First-principles data

| crystal | symmetry | system | method | remark | result |
|---|---|---|---|---|---|
| Ca2Cd3Cu2 | C2/m | +1.6% biaxial strain in the (001) plane | vdW-DF3-opt2 | - | calculated band gap 0.00 eV |
| RbKCu2C4 | P-4m2, no. 115 | - | MGGAC | doubtful | hole mass (harmonic mean over directions) 1.189 m_e |
| CuMg$_4$Pd$_3$ | #166 | - | PET-OMat-S (machine-learned potential) | - | formation energy -0.57 eV/atom |
| F$_3$PS | #31 | - | HSE06+D3 | - | lattice constant a 6.825 Å; lattice constant b 5.991 Å; lattice constant c 4.855 Å; density 2.008 g/cm³; mean distance to the nearest neighbour 1.602 Å; shortest distance from S to its first shell of neighbours 1.859 Å |
| BaCd$_4$O$_6$Sr | #12 | in the BaSrCa$_4$O$_6$ lattice | HSE06 | - | calculated band gap 2.10 eV |
| CaCl$_3$In | #160 | - | HSE06 | - | formation energy -1.88 eV/atom |
| CdCoGa$_2$Sr | #123 | - | optB88-vdW+SOC | - | calculated band gap 0.00 eV |
| Y2Ag2MgGa2 | P1 | P1 order | PET-OMat-S (machine-learned potential) | - | transverse speed of sound in a polycrystal 2.030 km/s; elastic Debye temperature 244.0 K |
| CaO$_6$Pb$_2$Ti | #216 | in the CaZrPb$_2$O$_6$ lattice | PBEsol | - | onset of strong absorption (10 per μm) 2.520 eV; reflectance at 589 nm 28.05 %; refractive index at 589 nm 3.248; extinction coefficient at 589 nm 0.100; refractive index at 193 nm 1.735; extinction coefficient at 193 nm 1.837 |
| Hg4SSeTe2 | I-4, No. 82 | +2.4% (100) biaxial strain | MACE-MPA-0 (machine-learned potential) | - | energy relative to the unstrained cell 4.094 meV/atom; mean in-plane stress, positive in tension 0.827 GPa |
| Fe$_3$Mn$_3$NiPt | #99 | - | PBEsol | - | magnetic moment 0.71 μB/atom |
| Au6InSn | Cmmm | +2.25% shear strain between [100] and [010] | r2SCAN-L | - | reflectance at 589 nm 72.54 %; refractive index at 589 nm 1.760; extinction coefficient at 589 nm 4.245; refractive index at 193 nm 1.174; extinction coefficient at 193 nm 1.731 |